DFT results

Compound & Symmetry & Functional & Magnetic moment [μB per atom] \\
\hline
K3S2 & Immm & r2SCAN+rVV10 & 0.00 \\
CrSnO2F & P4mm & r2SCAN+rVV10 & 0.00 \\
Ba4Pd3ZnP4 & R3 & r2SCAN & 0.00 \\
ThHfN2 & R-3m & r2SCAN & 0.00 \\